Computed values

Crystal; Symmetry; System; Functional; Result
ZrMoIr2Si2; Pmc21; -; r²SCAN; distance from Zr to its farthest first-shell neighbor 3.418 Å
HfSe8Ti2Zr; Pmm2; -; PBE+D3(BJ); distance from Zr to its farthest first-shell neighbor 2.789 Å
ferroelectric orthorhombic zirconium oxide; -; +2.4% [100] uniaxial strain; r²SCAN; "distance from Zr to its farthest first-shell neighbor 2.331 Å; mean strain normal to the load axis -0.500 %"
ZrTi3S8; C222; -1% biaxial strain in the (001) plane; r²SCAN; "distance from Zr to its farthest first-shell neighbor 2.520 Å; (001) out-of-plane strain 0.735 %"